Simulation summary

NaPt₆TlB₂ (space group P6/mmm) by DFT (r2SCAN) => magnetization M 0.00 μ_B/atom
LiBaAl₂Si₂ (space group P-3m1) by DFT (r2SCAN) => magnetization M 0.00 μ_B/atom
Li₄TlRuO₆ (space group C2) by DFT (r2SCAN) => magnetization M 0.00 μ_B/atom
Cs₂TcBr₆ (space group Fm-3m) by r²SCAN+rVV10 => magnetization M 0.00 μ_B/atom
TlZrF₆ (space group R-3) by DFT (r2SCAN) => magnetization M 0.00 μ_B/atom
Cs2Se (space group Fdd2) by rev-vdW-DF2 => magnetization M 0.00 μ_B/atom
Ra₂BiPaO₆ (space group I4/m) by DFT (r2SCAN) => magnetization M 0.00 μ_B/atom
POBrCl2 (space group Pnma) by r²SCAN+rVV10 => magnetization M 0.00 μ_B/atom